DFT results

CeAuGa₃ (I4mm) by r2SCAN+rVV10 → heat of formation -0.66 eV per atom
CaCu₃MnRu₃O₁₂ (R-3) by DFT-r2SCAN → heat of formation -1.41 eV per atom
Y₃Ag₃Ga₈ (Immm) by DFT-PBEsol → heat of formation -0.52 eV per atom
LaRhGe (P4/nmm) by DFT-r2SCAN → heat of formation -0.93 eV per atom
HfZrAg₂Ga₂ (P-6m2) by DFT-r2SCAN → heat of formation -0.32 eV per atom
SbTe2 (C2/m) by rev-vdW-DF2 → heat of formation -0.05 eV per atom
CaSc₂Se₄ (Fd-3m) by r2SCAN+rVV10 → heat of formation -1.97 eV per atom
Sc4CuGa3 (Amm2) by DFT-r2SCAN → heat of formation -0.57 eV per atom
ZnGaPbBi3 (Imm2) by r2SCAN+rVV10 → heat of formation 0.12 eV per atom
RhNbO₄ (I4₁md) by r2SCAN+rVV10 → heat of formation -2.13 eV per atom
rock-salt YTe by DFT-r2SCAN → heat of formation -1.52 eV per atom
LaCCl (C2/m) by r2SCAN+rVV10 → heat of formation -1.54 eV per atom
Cd₃BeSe₄ (P-43m) by DFT-HSE06 → heat of formation -0.76 eV per atom
Sr₅Bi₂O₂ (P4/mmm) by DFT-r2SCAN → heat of formation -1.94 eV per atom
MoF3 (R-3c) by DFT-r2SCAN → heat of formation -2.60 eV per atom
Zr₂Si (I4/mcm) by DFT-PBEsol → heat of formation -0.85 eV per atom [experimental value: formation enthalpy = -210 kJ/mol (298 K)]
BaW2TeO9 (P21) by DFT-r2SCAN → heat of formation -2.28 eV per atom
Ta₄CoGe (I422), spin polarization neglected by DFT-r2SCAN → heat of formation -0.30 eV per atom
YRhCd2 (Cmcm) by DFT-r2SCAN → heat of formation -0.50 eV per atom
Sc₄ON₃ (Cmmm), spin polarization neglected by DFT-r2SCAN → heat of formation -2.51 eV per atom
ErTa₂N₄ (Cmcm) by DFT-r2SCAN → heat of formation -1.60 eV per atom
DyMn2SiC (Cmcm) by DFT-r2SCAN → heat of formation -0.52 eV per atom
ordered W₀.₃₇₅Mo₀.₆₂₅ (Pmm2) by DFT-r2SCAN → heat of formation 0.00 eV per atom
PtSi₆₄ (R-3m) by DFT-r2SCAN → heat of formation 0.02 eV per atom
LiSr₂MgSn₂ (P2₁/c) by DFT-r2SCAN → heat of formation -0.64 eV per atom
Mg₂Hg₂CdSe₅ (I-4m2) by r2SCAN+rVV10 → heat of formation -0.81 eV per atom
PrRuSnH₂ (P6₃/mmc) by DFT-r2SCAN → heat of formation -0.52 eV per atom
Fe3Pt4Ga (Pmmm) by DFT-r2SCAN → heat of formation -0.40 eV per atom
Ce4Si3S12 (R3c) by DFT-r2SCAN → heat of formation -1.67 eV per atom
SrAu₂ (Imma) by DFT (LDA) → heat of formation -0.72 eV per atom
YCu₄Au₈ (I4/mmm) by DFT-r2SCAN → heat of formation -0.28 eV per atom
Y₂Pd₄P₃ (I-4m2) by DFT-r2SCAN → heat of formation -1.12 eV per atom